Relaxed structures from a DFT study of the reaction O-H* + Hf(NEtMe)4 → O-Hf(NEtMe)3* + HNEtMe (first ligand exchange) on chlorinated α-Al2O3(0001), with 5.1 terminal Cl and 5.1 bridging OH per nm²

They can include metastable forms and reference structures, such as a clean host or a free molecule. Learned potentials proposed many of the starting structures, and made any amorphous part.

A slab (Al56C9Cl14H37HfN3O84), relaxed in r2SCAN+rVV10 with the first 49 atoms held:
204
Lattice="12.5758 0 0 -6.2879 10.891 0 0 0 32.5" pbc="T T F"
Cl 7.958 1.451 6
Cl 3.473 2.996 6
Cl -1.035 4.543 6
Cl 7.07 6.114 6
Cl 2.557 7.667 6
Cl -1.926 9.218 6
Cl 6.163 10.778 6.001
H 1.761 1.189 7.833
H 9.84 2.75 7.829
H 5.354 4.301 7.833
H 0.86 5.86 7.831
H -3.632 7.416 7.831
H 4.453 8.972 7.831
H -0.038 10.528 7.832
Al 7.937 1.525 8.087
Al 3.446 3.079 8.087
Al -1.046 4.635 8.087
Al 7.04 6.192 8.087
Al 2.547 7.748 8.087
Al -1.944 9.303 8.087
Al 6.141 10.86 8.087
O 1.212 1.088 8.631
O 9.296 2.645 8.631
O 4.805 4.2 8.631
O 0.312 5.756 8.629
O -4.177 7.312 8.631
O 3.905 8.868 8.629
O -0.585 10.424 8.63
O 10.987 0.624 8.8
O 3.785 1.535 8.829
O 6.496 2.179 8.801
O -0.706 3.09 8.828
O 2.005 3.735 8.8
O 7.378 4.646 8.828
O -2.487 5.291 8.801
O 2.886 6.202 8.827
O 5.598 6.847 8.8
O -1.605 7.758 8.828
O 1.106 8.403 8.801
O 6.479 9.314 8.828
O -3.385 9.958 8.801
O 1.988 10.87 8.827
Al 5.338 1.126 9.641
Al 0.847 2.682 9.64
Al 8.931 4.238 9.641
Al 4.44 5.794 9.639
Al -0.051 7.35 9.64
Al -4.543 8.906 9.64
Al 3.542 10.462 9.64
Al 2.735 0.52 9.982
Al 10.818 2.081 9.985
Al 6.33 3.632 9.984
Al 1.832 5.188 9.987
Al -2.649 6.74 9.994
Al 5.428 8.298 9.982
Al 0.936 9.856 9.987
O 4.312 0.075 10.877
O 6.75 0.548 10.921
O 9.607 0.963 10.924
O -0.188 1.637 10.867
O 2.254 2.105 10.902
O 5.125 2.524 10.917
O 7.902 3.189 10.881
O 10.34 3.66 10.923
O 0.624 4.08 10.925
O 3.41 4.75 10.873
O 5.846 5.215 10.905
O 8.715 5.631 10.923
O -1.079 6.3 10.9
O 1.354 6.769 10.919
O 4.214 7.188 10.925
O 7.005 7.853 10.872
O -3.128 8.322 10.919
O -0.273 8.742 10.933
O 2.505 9.414 10.883
O 4.944 9.878 10.904
O -4.757 10.294 10.912
Al 12.563 0.005 11.709
Al 8.078 1.565 11.747
Al 3.579 3.116 11.719
Al 7.175 6.223 11.722
Al 2.673 7.783 11.739
Al -1.807 9.338 11.743
Al -0.909 4.663 11.778
Al 5.417 1.033 12.238
Al 0.915 2.6 12.244
Al 4.495 5.702 12.236
Al -4.469 8.797 12.24
Al 3.604 10.365 12.24
Al 9.013 4.146 12.254
Al 0.009 7.238 12.264
O 1.078 0.942 13.039
O 3.881 1.635 13.019
O 2.248 3.62 13.047
O 7.456 4.731 13.042
O 6.561 9.395 13.029
O 8.359 0.07 13.073
O 11.216 0.484 13.053
O 6.739 2.048 13.085
O 9.173 2.504 13.113
O -0.614 3.191 13.061
O 4.679 4.076 13.089
O -2.247 5.159 13.095
O 0.201 5.614 13.144
O 2.96 6.288 13.074
O 5.828 6.708 13.057
O 8.279 7.178 13.107
O -1.52 7.84 13.108
O 1.33 8.266 13.084
O 3.769 8.731 13.096
O -3.142 9.823 13.067
O -0.716 10.298 13.118
Al 2.645 0.54 13.924
Al 10.768 2.068 13.988
Al 6.244 3.633 13.97
Al 1.76 5.155 14.043
Al 5.347 8.287 13.969
Al 0.852 9.851 14
Al -2.717 6.71 14.065
Al 3.641 3.037 14.31
Al 7.23 6.134 14.305
Al 2.729 7.676 14.338
Al -6.232 10.803 14.291
Al 8.158 1.469 14.362
Al -0.817 4.586 14.426
Al -1.767 9.261 14.359
O 2.468 1.973 15.048
O 5.199 2.626 15.135
O 8.75 5.714 15.133
O 4.291 7.278 15.15
O 5.208 9.729 15.139
O -4.673 10.403 15.094
O 6.983 0.416 15.2
O 9.709 1.028 15.18
O 10.56 3.488 15.154
O 0.743 4.067 15.21
O 6.086 5.071 15.162
O 1.578 6.646 15.226
O -2.929 8.203 15.219
O -0.206 8.841 15.179
O -0.278 1.47 15.298
O 6.856 7.716 15.332
O 7.829 3.06 15.447
O 3.289 4.62 15.385
O 2.386 9.281 15.356
O -2.11 10.859 15.408
O -1.188 6.013 15.574
Al 5.533 1.092 15.878
Al 9.194 4.226 15.897
Al 4.653 5.736 15.874
Al 0.062 7.247 15.863
Al -4.405 8.88 15.855
Al 3.782 10.362 15.872
Al 1.112 2.507 16.036
H 3.501 0.031 16.113
H 11.705 1.395 16.069
H 6.295 7.625 16.124
H 1.806 9.177 16.126
H 7.203 2.963 16.184
H 2.696 4.552 16.171
H -3.211 6.735 17.202
H -2.08 8.172 17.224
N 9.412 4.685 17.726
H 7.814 6.116 17.738
N -0.178 7.42 17.75
Cl 2.074 1.604 17.795
H 8.871 1.918 17.828
Cl -0.788 2.792 17.769
H -0.984 9.404 17.792
C 8.894 6.059 17.908
C -1.3 8.371 17.947
Cl -4.678 9.022 17.949
Cl 5.704 1.359 17.969
Cl 1.532 4.903 18.019
Hf -0.921 5.26 17.995
Cl 4.938 5.972 17.958
Cl 3.986 10.265 17.963
H 1.903 7.504 18.164
H 1.102 9.939 18.281
H 7.599 4.066 18.58
C 0.97 7.778 18.662
C 8.907 2.39 18.813
C 8.669 3.881 18.758
H -3.516 6.403 18.931
H -1.73 8.308 18.948
C 1.034 9.228 19.106
H 9.859 2.127 19.262
H 8.11 1.94 19.406
H 0.912 7.149 19.553
H 8.894 4.326 19.734
H 1.937 9.351 19.703
H 0.18 9.519 19.718
N -1.106 5.45 19.972
H -0.062 3.617 20.085
H -2.388 7.095 20.331
C -0.427 4.393 20.758
C -1.69 6.446 20.855
H 1.498 5.359 20.956
H -0.926 7.087 21.309
H -1.18 3.919 21.403
C 0.743 4.896 21.592
H -2.24 5.957 21.668
H 1.21 4.051 22.1
H 0.432 5.611 22.354

A slab (Al56C9Cl14H37HfN3O84), relaxed in r2SCAN+rVV10 with the first 49 atoms held:
204
Lattice="12.5758 0 0 -6.2879 10.891 0 0 0 32.5" pbc="T T F"
Cl 7.958 1.451 6
Cl 3.473 2.996 6
Cl -1.035 4.543 6
Cl 7.07 6.114 6
Cl 2.557 7.667 6
Cl -1.926 9.218 6
Cl 6.163 10.778 6.001
H 1.761 1.189 7.833
H 9.84 2.75 7.829
H 5.354 4.301 7.833
H 0.86 5.86 7.831
H -3.632 7.416 7.831
H 4.453 8.972 7.831
H -0.038 10.528 7.832
Al 7.937 1.525 8.087
Al 3.446 3.079 8.087
Al -1.046 4.635 8.087
Al 7.04 6.192 8.087
Al 2.547 7.748 8.087
Al -1.944 9.303 8.087
Al 6.141 10.86 8.087
O 1.212 1.088 8.631
O 9.296 2.645 8.631
O 4.805 4.2 8.631
O 0.312 5.756 8.629
O -4.177 7.312 8.631
O 3.905 8.868 8.629
O -0.585 10.424 8.63
O 10.987 0.624 8.8
O 3.785 1.535 8.829
O 6.496 2.179 8.801
O -0.706 3.09 8.828
O 2.005 3.735 8.8
O 7.377 4.646 8.828
O -2.487 5.291 8.801
O 2.886 6.202 8.827
O 5.598 6.847 8.8
O -1.605 7.758 8.828
O 1.106 8.403 8.801
O 6.479 9.314 8.828
O -3.385 9.959 8.801
O 1.988 10.87 8.827
Al 5.338 1.126 9.641
Al 0.847 2.682 9.64
Al 8.931 4.238 9.641
Al 4.44 5.794 9.639
Al -0.051 7.349 9.64
Al -4.543 8.906 9.641
Al 3.542 10.462 9.64
Al 2.737 0.521 9.994
Al 10.82 2.08 9.981
Al 6.322 3.638 9.989
Al 1.838 5.184 9.983
Al -2.66 6.747 9.983
Al 5.428 8.298 9.986
Al 0.936 9.854 9.981
O 4.311 0.081 10.9
O 6.742 0.552 10.913
O 9.604 0.956 10.912
O -0.184 1.637 10.877
O 2.261 2.102 10.92
O 5.125 2.516 10.944
O 7.885 3.195 10.879
O 10.336 3.672 10.895
O 0.627 4.074 10.918
O 3.414 4.739 10.887
O 5.845 5.211 10.914
O 8.704 5.639 10.922
O -1.09 6.305 10.88
O 1.35 6.755 10.887
O 4.222 7.18 10.906
O 7.003 7.863 10.882
O -3.133 8.334 10.921
O -0.281 8.752 10.921
O 2.501 9.418 10.884
O 4.949 9.886 10.902
O -4.759 10.303 10.93
Al 12.555 0.007 11.733
Al 8.069 1.563 11.692
Al -0.915 4.663 11.739
Al 7.164 6.231 11.745
Al 2.692 7.753 11.722
Al -1.811 9.336 11.75
Al 3.585 3.117 11.753
Al 0.918 2.599 12.241
Al 8.992 4.186 12.241
Al -0.013 7.226 12.217
Al 3.599 10.363 12.24
Al 5.407 1.042 12.274
Al 4.519 5.673 12.27
Al -4.469 8.822 12.251
O 9.225 2.524 12.993
O -0.618 3.197 13.046
O 1.33 8.199 12.983
O 3.795 8.718 13.037
O 8.306 0.115 13.077
O 11.208 0.491 13.055
O 1.073 0.968 13.107
O 3.864 1.634 13.093
O 2.24 3.611 13.071
O 7.451 4.752 13.064
O -2.252 5.186 13.065
O 0.181 5.623 13.088
O 2.979 6.293 13.064
O 5.829 6.716 13.066
O 8.28 7.205 13.111
O -1.513 7.887 13.076
O 6.565 9.421 13.058
O -3.133 9.86 13.096
O 6.714 2.01 13.161
O 4.705 4.055 13.16
O -0.654 10.336 13.166
Al 0.949 9.685 13.886
Al 2.631 0.55 14.008
Al 10.769 2.086 13.981
Al 1.748 5.212 13.996
Al -2.729 6.767 14.04
Al 5.341 8.301 13.979
Al 8.222 1.678 14.229
Al 6.299 3.606 14.194
Al 3.624 3.051 14.343
Al -0.867 4.613 14.344
Al 7.233 6.138 14.33
Al 6.316 10.801 14.338
Al 2.741 7.744 14.357
Al -1.731 9.322 14.371
O 9.623 1.064 15.116
O -2.036 3.533 15.135
O 2.291 9.349 15.105
O 2.443 2.006 15.201
O 0.691 4.188 15.15
O 6.066 5.134 15.239
O 8.776 5.739 15.156
O 1.572 6.668 15.173
O 4.288 7.314 15.16
O -2.894 8.252 15.213
O -0.183 8.942 15.162
O 5.142 9.764 15.168
O -4.691 10.412 15.175
O -0.365 1.501 15.316
O 5.126 2.622 15.278
O 7.75 3.041 15.256
O 6.842 7.751 15.296
O 3.25 4.645 15.352
O -1.194 6.224 15.359
O 4.201 0.004 15.486
Al 9.032 4.123 15.844
Al 3.583 10.323 15.753
Al 0.97 2.641 15.894
Al 4.598 5.772 15.9
Al 0.185 7.401 15.916
Al -4.384 8.839 15.876
H 11.663 1.377 16.113
H 2.682 4.564 16.137
H 6.306 7.657 16.103
H -1.708 6.042 16.171
H -2.76 10.681 16.155
Al 5.069 1.365 16.445
H 7.341 0.52 17.19
O 6.436 0.774 17.427
Cl 3.423 10.547 17.848
Cl 9.443 4.452 17.901
Cl 0.6 2.707 17.961
Cl 4.402 5.86 17.992
Cl 0.031 7.421 18.013
Cl -4.656 8.766 17.955
Cl 3.773 1.621 18.119
H -2.074 9.836 18.868
H 7.512 2.891 19.036
H 6.364 4.236 18.993
Hf 6.17 0.828 19.7
C 6.843 3.509 19.659
H 10.075 2.05 19.788
C -2.235 9.686 19.942
H -2.084 8.615 20.124
H 1.344 9.274 20.059
H -3.285 9.929 20.145
H 7.517 4.048 20.335
N 5.877 2.672 20.352
H 3.017 9.683 20.392
H 4.333 4.073 20.467
N 7.936 0.414 20.567
H 10.731 0.611 20.571
C 10.176 1.534 20.744
C 1.987 9.893 20.694
N -1.327 10.493 20.739
C 4.88 3.383 21.127
C 8.808 1.269 21.364
H 10.772 2.162 21.41
H 8.297 2.219 21.536
H 4.153 2.65 21.485
H 1.859 9.553 21.732
H 6.124 4.957 21.969
C -1.412 10.124 22.142
C 5.458 4.161 22.304
H -1.059 9.088 22.273
H 8.943 0.806 22.356
H -2.473 10.117 22.434
H 6.704 0.169 22.837
H 4.657 4.623 22.883
H 5.268 1.182 22.99
H 6.024 3.499 22.964
C 5.639 0.159 23.069
H -0.77 10.724 24.104
